crystal, space group, case, functional, remark, result
Pb2ZrTiO6 (lead zirconate titanate 50/50), "R3m, no. 160", "C_Pb, site 3a, first shell 9 × O at 2.77 Å on average, μ_i = μ_i(elemental)", HSE06, not checked against measurements, "formation energy with the Fermi level at midgap 1.30 eV; equilibrium charge state for a mid-gap Fermi level 2 e; defect formation energy ΔH_D,q (q = +2, E_F = E_V) -2.62 eV"
Si₂N dangling-bond center near the Si(001)–Si3N4 interface after H addition, -, "4.4 Å deep in a-Si3N4, measured from interface 1", HISS, one site in one model; shallow levels aren't counted; a lower structure may be missing, equilibrium charge state for any Fermi level position in the Si gap 0.00 e
gas-phase reaction Ru(acac)3 → Ru(acac)2 + acac, -, acac: acetylacetonate, rev-vdW-DF2//PBE0-D3(BJ), not checked against measurements, enthalpy of reaction at 298 K 336.6 kJ/mol
"the aqueous conversion of [Co(SO4)(H2O)5]⁺ (octahedral, singlet, ligand bound by 1 sulfuryl O) to [Co(HSO4)(OH)(H2O)4]⁺ (octahedral, quintet, ligand bound by 1 sulfuryl O, protonated at sulfuryl O)", -, "balanced by liquid water; ligand, in any protonation state: sulfate", r²SCAN-D4/SMD//B3LYP-D4 with no outer waters, not checked against measurements, standard Gibbs energy change at 25 °C 35.4 kJ/mol
the reaction NH* → H* + N* on Si-terminated PtSi(011) (axes b < a < c), -, -, harmonic transition-state theory on r²SCAN+rVV10//rev-vdW-DF2, the same calculation in rev-vdW-DF2 missed its lab check on barriers; the surface itself rearranges, "base-10 logarithm of the forward reaction rate constant in s⁻¹ at 200 °C -7.0; base-10 logarithm of the forward reaction rate constant in s⁻¹ at 300 °C -3.5; base-10 logarithm of the forward reaction rate constant in s⁻¹ at 400 °C -1.1; log10 of the site-normalized backward rate constant in s⁻¹ at unit coverages, 300 °C 0.8"
aqueous-phase reaction between Si(OH)2(OSiH3)(CH2NH2) and H2O forming Si(OH)3(CH2NH2) and SiH3(OH), -, "1 mol dm⁻³ in pure water, undissociated forms, no explicit solvent", r²SCAN-D4/SMD//B3LYP-D4, checked against only a few measurements, ΔG_rxn at 25 °C -8.8 kJ/mol
bare W(110) surface, -, "reaction Mo(PhEt)2 → C16H19Mo* + H* (by C-H scission; Mo(PhEt)2 = bis(ethylbenzene)molybdenum) at a full inhibitor layer of (dimethylamino)trimethylsilane (bound by SiMe3(NMe2) → SiC5H14N* + ½ H2; 2.0 per nm²), 10 Pa gas pressure, 1.48 nm² cell", transition-state theory on optB88-vdW//r²SCAN+rVV10, "not checked against measurements; a structure isn't fully relaxed; an unconfirmed saddle; other bonds change too; the inhibitors move aside, over an unknown barrier; with estimated vibrations", log10 of the probability of reaction per gas-surface collision at 250 °C -15.4
wurtzite CdS, P63mc, "Ni on Cd's site, with the pure elements as reservoirs", r²SCAN+rVV10 with HSE06 band edges, not checked against measurements, formation energy with the Fermi level at midgap 1.25 eV; equilibrium charge state for a mid-gap Fermi level 0.00 e
"OH- and H-passivated Si(100)-2×1 (one of each per dimer, OH lining one side of the row and H the other)", -, "surface O atom (bonded to 2 Si; accepting an H bond from O; 0.9 Å below the adsorbate-free surface's top heavy atom) beside reacted XeF2 (split into Xe (with no bond to the surface) and 2 × F (on Si)), surface concentration Γ = 0.85 nm⁻²", PBEsol ΔSCF on r²SCAN+rVV10 geometries, "its lab check passed, but had no case like this; other products may be lower", O 1s XPS peak position on a binding-energy scale zeroed at the adsorbate-free surface's vacuum level and calibrated with one measured line 535.96 eV
zinc-blende GaAs, F-43m, Sr on Ga's site, DD-RSH-CAM, -, "d_min(Sr–As), q = +1 2.88 Å; strontium displacement from the lattice site in the +1 charge state 1.25 Å; d_min(Sr–As), q = 0 2.80 Å; strontium displacement from the lattice site in the 0 charge state 1.05 Å; d_min(Sr–As), q = -1 2.81 Å; strontium displacement from the lattice site in the -1 charge state 0.98 Å"
"indium zinc oxide (amorphous, 1 In per 2 Zn)", -, "O atom (bonded to 4 Zn; 3.39 Å from the defect) at an O vacancy holding two H (charge +2; as one H on metal and a hydroxyl; the missing O was bonded to 2 In and 2 Zn; nearest metals Zn at 2.0 Å, In at 2.1 Å, In at 2.6 Å, Zn at 3.0 Å and Zn at 3.0 Å)", r²SCAN, such values missed their lab check; a learned potential made the glass, ¹⁷O quadrupole coupling constant (C_Q) 2.88 MHz; asymmetry parameter η of the electric field gradient tensor 0.79
gaseous Sn(SH)2, -, name: bis(sulfanyl)tin, r²SCAN-D4//ωB97X-D3(BJ), not checked against measurements, vertical ionisation energy (VIE) 8.90 eV; adiabatic ionization energy 8.70 eV; vertical electron affinity 0.87 eV; EA_ad 1.21 eV; E(neutral) − E(anion) at the anion's equilibrium geometry 1.54 eV
bare TiN(100) surface, -, "reaction Ru(dmbd)(CO)3 → Ru(dmbd)(CO)2* + CO* (Ru(dmbd)(CO)3 = tricarbonyl(2,3-dimethylbutadiene)ruthenium) at a full inhibitor layer of butanethiol (bound by BuSH → C4H9S* + ½ H2; 5.6 per nm²), 10 Pa gas pressure, 1.78 nm² cell", transition-state theory on optB88-vdW//r²SCAN+rVV10, "not checked against measurements; from a constrained structure, not a true saddle; its electronic state is in doubt; the final products' energy is unknown; the inhibitors move aside, over an unknown barrier; the reference layer relaxed to a lower form; with estimated vibrations", "log10 of the net turnover frequency in s⁻¹ at 150 °C, neglecting competing reactions -70.0; log10 of the net turnover frequency in s⁻¹ at 250 °C, neglecting competing reactions -57.1; log10 of the net turnover frequency in s⁻¹ at 350 °C, neglecting competing reactions -48.4"
polar orthorhombic (Pca21) HfO2, -, "(111) film at -1% biaxial strain, uniform polarization reversal with oxygen crossing the cation planes, through Pbcm", GGA-PBEsol, not checked against measurements, ferroelectric switching barrier 165.6 meV per formula unit; half of the polarisation reversal 2P_s along the c-axis 66.8 μC/cm2
Ti, P63/mmc, "interstitial F, under 1 bar each of HF and H2, if no compound forms", r²SCAN+rVV10 on rescaled r²SCAN geometries, "not checked against measurements; beyond the dilute limit, so only a formal value", common logarithm of the equilibrium F-to-host atom ratio in solid solution at 100 °C 13.0; common logarithm of the equilibrium F-to-host atom ratio in solid solution at 400 °C 5.1; common logarithm of the equilibrium F-to-host atom ratio in solid solution at 800 °C 1.6
amorphous Si3N4 with 4.3 NH2 and 4.3 NH per nm², -, "pentakis(dimethylamido)tantalum adsorbed, 1.16 nm² cell", transition-state theory on rev-vdW-DF2//r²SCAN+rVV10, not checked against measurements; one patch of a glass that a learned potential made; the slab has a lower form, k_B T² d ln k_des/dT for molecular desorption at 250 °C 0.77 eV; log10 of the molecular desorption rate constant in s⁻¹ at 150 °C 9.8; log10 of the molecular desorption rate constant in s⁻¹ at 250 °C 11.6; log10 of the molecular desorption rate constant in s⁻¹ at 350 °C 12.8
gas-phase ligand exchange NiCp2 + Al(CH3)3 → Ni(CH3)Cp + Al(CH3)2Cp, -, -, PBE0-D3(BJ)//ωB97X-D3(BJ), not checked against measurements, ΔH_rxn at 298 K 104.4 kJ/mol
"aqueous Ga–O hydrolysis (cluster: Ga(OH)2(H2O)-OGa(OH)2(H2O), model for: Ga2O3, reagent: H2O, assisting species: NH3)", -, "hydrolysis reaction, 3 additional explicit waters, etchant concentration 1 mol/L", PBE0-D3(BJ)/SMD//B3LYP-D4, "this method missed its lab check; includes the metal's uptake of water; the metal may hold too few waters; forms with a further bridge, which can be much lower, were left out", ΔG(separated reactants → reactant complex) at 25 °C -31.6 kJ/mol; ΔG(separated reactants → TS) at 25 °C for Ga–O rupture 2.1 kJ/mol; Gibbs free energy of the product complex relative to the separated reactants at 25 °C -23.3 kJ/mol
a-InGaZnO4 model prepared by cooling at 270 K/ps, -, "Ga atom (neighbours O at 1.82, 1.84, 1.87 and 1.94 Å; nearest metal Zn at 3.15 Å), sample 7, generated by quenching, no defect introduced", r²SCAN ΔSCF, not checked against measurements; a learned potential made the glass, "Ga 2p chemical shift in binding energy, referenced to the average of all Ga sites in the defect-free film 0.05 eV"
reaction Al(N(CH3)2)2(iPr-amd)* → Al(N(CH3)2)(iPr-amd)* + N(CH3)2* on Al/Ni-terminated NiAl(110), -, "iPr-amd: N,N'-diisopropylacetamidinate", rev-vdW-DF2, -, aluminum-nitrogen distance in the activated complex (bond being broken) 2.66 Å; modulus of the imaginary harmonic frequency of the transition structure on a rigid slab 71 1/cm; net charge on the adsorbate at the saddle point (Bader partitioning) -0.39 e; E_ZPE(TS) − E_ZPE(IS) -0.01 eV
zinc-blende AlAs, F-43m, interstitial Ag, HSE06, a lower state may be missing; this method missed its lab check, highest stable charge state 1 e; lowest stable charge state q 0.00 e
"surface-fluorinated α-Al2O3(0001), 15.3 F nm⁻²", -, "ligand transfer F* + CCl4 → Cl* + CFCl3, which hands Cl to a top Al atom (originally bonded to 3 O and 3 F), 1.37 nm² surface cell", rev-vdW-DF2//r²SCAN+rVV10, r2SCAN+rVV10 missed its lab check on barriers; a lower path may exist; a surface atom is also pulled from its site; its electronic state is in doubt, reverse barrier from an intermediate 0.38 eV
bare W(110) against amorphous Si3N4 having 4.3 NH2 and 4.3 NH sites per nm², -, "initial uptake of tricarbonyl(cycloheptatriene)molybdenum after the inhibitor trimethoxy(propyl)silane (100 Pa; a full layer wherever it stays), 10 Pa precursor partial pressure", transition-state theory on r²SCAN+rVV10 (no better than guessing on published processes), "this method missed its lab check on sticking probabilities; first steps on ideal surfaces, not a film's selectivity; one patch of a glass that a learned potential made; the slab has a lower form; this approach missed its lab check on selectivity", log10(R_W(110)/R_Si3N4) for uptake at 150 °C 3.9
amorphous InGaZnO_x (In/Ga/Zn molar ratio 10/1/1), -, "In atom (neighbours O at 2.06, 2.12, 2.13, 2.19 and 2.24 Å; nearest metal In at 3.23 Å; 2.27 Å from the defect) at an O vacancy (charge +2; the missing O was bonded to 3 In and 1 Zn; nearest metals Zn at 2.3 Å, In at 2.3 Å, In at 2.4 Å, In at 2.7 Å and Zn at 3.1 Å)", r²SCAN, "such values missed their lab check, which had only other elements; a learned potential made the glass; the sign means little, as η is near 1", indium-115 quadrupolar coupling C_Q 95 MHz; asymmetry parameter η of the electric field gradient tensor 0.99